Formula, Space group, System, Method, Remark, Result
tetragonal CaLa4N4, "I4/m, #87", -, r2SCAN, -, heat of formation -1.31 eV atom⁻¹
Re2SSe2Te, P-1, "sheet, 2 layers", rev-vdW-DF2, -, CBM effective mass 1.71 mₑ
orthorhombic MoO3, "Pnna, #52", "neutral lithium interstitial, in the molybdenum-rich limit, using a cell of 32 atoms", PBEsol, -, defect formation energy -2.54 eV
LN-type ZnTiO3, -, "rhenium incorporated on the zinc sublattice, substituted fraction x = 1/8", PBEsol, doubtful: two programs disagree under PBEsol, maximum atom-resolved spin moment 0.722 Bohr magnetons